Calculated properties

D03 triiron aluminide; PBEsol; unit cell dimension a 5.659 Å; vs experimental value: a = 5.78 Å (DO3, given for 25-35 at.% Al)